When an In atom (with a share of the trapped electrons; neighbours O at 2.10, 2.10 and 2.14 Å; nearest metal In at 2.84 Å; 1.42 Å from the defect) at an O vacancy (charge 0; the missing O was bonded to 4 In; nearest metals In at 1.4 Å, In at 2.0 Å, In at 2.4 Å, In at 2.8 Å and Zn at 3.7 Å) in amorphous In-Zn mixed oxide with a molar In-to-Zn ratio of 2:1 is calculated with HSE06 on r²SCAN geometries (remark: such values missed their lab check, which had only other elements; a learned potential made the glass), the ¹¹⁵In NQCC (C_Q) is 217 MHz and the EFG asymmetry parameter η is 0.38.
When an In atom (bonded to 6 O at 2.07 to 2.43 Å) in amorphous In-Zn mixed oxide with a molar In-to-Zn ratio of 5:1 (pristine, quenched model 4) is calculated with HSE06 on r²SCAN geometries (remark: such values missed their lab check, which had only other elements; a learned potential made the glass), the ¹¹⁵In NQCC (C_Q) is 190 MHz.
We ran LAK on r²SCAN geometries on an In atom (bonded to 6 O; 3.78 Å from the defect) at interstitial H (charge -1; as a hydroxyl; nearest metals Ga at 2.5 Å, In at 2.6 Å, In at 2.7 Å, Ga at 2.8 Å and In at 3.5 Å) in amorphous In-Ga mixed oxide with a molar In-to-Ga ratio of 2:1 (remark: such values missed their lab check, which had only other elements; a learned potential made the glass; it may ionize in a larger cell; metals trap two of the electrons, and in HSE06 such forms are almost never as stable as charge +1) and found that its ¹¹⁵In NQCC (C_Q) is -159 MHz.
When an In atom (bonded to 6 O; 2.77 Å from the defect) at interstitial H (charge +1; as a hydroxyl; nearest metals Ga at 2.4 Å, Ga at 2.7 Å, In at 2.8 Å, In at 2.8 Å and In at 2.8 Å) in amorphous In-Ga mixed oxide with a molar In-to-Ga ratio of 1:1 is calculated with DFT-r2SCAN (remark: such values missed their lab check, which had only other elements; a learned potential made the glass), the ¹¹⁵In NQCC (C_Q) is 182 MHz and the EFG asymmetry parameter η is 0.69.
We ran LAK on r²SCAN geometries on an In atom (bonded to 5 O; 2.74 Å from the defect) at an O vacancy holding one H (charge +1; as H on metal; the missing O was bonded to 3 In and 1 Ga; nearest metals In at 2.0 Å, In at 2.4 Å, Ga at 2.5 Å, In at 2.6 Å and In at 2.8 Å) in amorphous In-Ga mixed oxide with a molar In-to-Ga ratio of 3:1 (remark: such values missed their lab check, which had only other elements; a learned potential made the glass; includes a lasting rearrangement of the glass; the sign means little, as η is near 1) and found that its ¹¹⁵In NQCC (C_Q) is 151 MHz.
When an In atom (bonded to 5 O and 1 H; to 6 O without the defect; 2.16 Å from the defect) at an O vacancy holding two H (charge +2; as one H on metal and a hydroxyl; the missing O was bonded to 1 In, 2 Ga and 1 Zn; nearest metals Ga at 1.8 Å, Ga at 2.3 Å, In at 2.4 Å, Zn at 2.8 Å and Ga at 3.4 Å) in amorphous In-Ga-Zn-O (In:Ga:Zn = 2:3:1) is calculated with HSE06 on r²SCAN geometries (remark: such values missed their lab check, which had only other elements; a learned potential made the glass), the ¹¹⁵In NQCC (C_Q) is 281 MHz.
We ran HSE06 on r²SCAN geometries on an In atom (bonded to 6 O at 2.07 to 2.46 Å) in amorphous In-Ga-Zn-O (In:Ga:Zn = 3:2:1) (pristine, quenched model 3) (remark: such values missed their lab check, which had only other elements; a learned potential made the glass) and found that its ¹¹⁵In NQCC (C_Q) is 306 MHz.
We ran LAK on r²SCAN geometries on an In atom (bonded to 6 O; 3.80 Å from the defect) at interstitial H (charge -1; as H on metal; nearest metals Zn at 1.6 Å, In at 2.3 Å, In at 2.6 Å, Zn at 3.7 Å and Ga at 3.7 Å) in amorphous In-Ga-Zn oxide (In:Ga:Zn = 3:1:1) (remark: such values missed their lab check, which had only other elements; a learned potential made the glass; usually not the lowest form at this charge; includes a lasting rearrangement of the glass) and found that its ¹¹⁵In NQCC (C_Q) is -173 MHz.